DFT results

When a B interstitial defect (Bᵢ) in CuAu-I GaAlAs₂ (an ordered alloy, with the pure elements as reservoirs) is calculated with rev-vdW-DF2 with HSE06 band edges (remark: a lower state may be missing; not checked against measurements), the formation energy with Fermi level in mid gap is 3.67 eV and the most stable charge with Fermi level in mid gap is 1 e.
We ran r²SCAN with HSE06 band edges on Sr-site Ru (Ru_Sr) in cubic strontium titanium oxide in Pm3̄m (with the pure elements as reservoirs) (remark: not checked against measurements) and found that its formation energy with Fermi level in mid gap is 6.83 eV and its most stable charge with Fermi level in mid gap is 2 e.